Simulation summary

| Compound | Symmetry | Case | Method | Remark | Formation energy E_f [eV] |
|---|---|---|---|---|---|
| TiRu4Al3 | I4/mmm | neutral Al vacancy (site 1 of 2), 32-atom cell, from the pure elements | PBEsol | - | 5.13 |
| Ru2RhCo3Al6 | Pm, No. 6 | neutral vacant Co site (site 2 of 3), supercell size: 36 atoms, reference: pure elements | PBEsol | - | 1.47 |
| Ir5GaAl4 | P4/mmm, No. 123 | neutral vacant Al site (site 2 of 2), supercell size: 40 atoms, reference: pure elements | MACE-MPA-0 (machine-learned potential) | - | 2.55 |
| Zr4P3S | R-3m | neutral P vacancy (site 2 of 2), 32-atom cell, from the pure elements | PBEsol | - | 2.95 |
| Ba3CaSn2O9 | P-3m1 | neutral Ba vacancy (site 2 of 2), 30-atom cell, from the pure elements | r2SCAN+D3(BJ) | - | 10.67 |
| NiAu3As8 | R-3, No. 148 | neutral vacant As site (next to 1 As, 2 Au and 1 Ni), supercell size: 24 atoms, reference: pure elements | PET-OMAD-S (machine-learned potential) | - | 1.43 |
| CoAl3 | P-3m1, No. 164 | neutral vacant Al site (12-fold site), Al-rich limit, 36-atom supercell | PBEsol | - | 0.79 |
| PtPdNi2Si2 | P4mm, No. 99 | neutral Pd-on-Si antisite defect (next to 4 Ni, 4 Pd and 1 Pt), supercell size: 24 atoms, reference: pure elements | PET-OMat-S (machine-learned potential) | - | 2.76 |
| Ti2Rh9Zn | P4/mmm, No. 123 | neutral Rh-on-Ti antisite defect, supercell size: 48 atoms, reference: pure elements | PET-OMAD-S (machine-learned potential) | - | 2.61 |
| BaSrW2O8 | I-4m2, No. 119 | neutral vacant O site (site 2 of 2), supercell size: 36 atoms, reference: pure elements | rev-vdW-DF2 | doubtful: it includes the strain energy of another functional's geometry | 5.20 |
| AgTl2CrCl6 | C2/m | neutral Cl interstitial, 30-atom cell, from the pure elements | PBEsol | - | 0.38 |
| Ta4NbCN4 | P3m1, No. 156 | neutral Ta-on-Nb antisite defect, supercell size: 40 atoms, reference: pure elements | AM05 | doubtful: it includes the strain energy of another functional's geometry | -0.04 |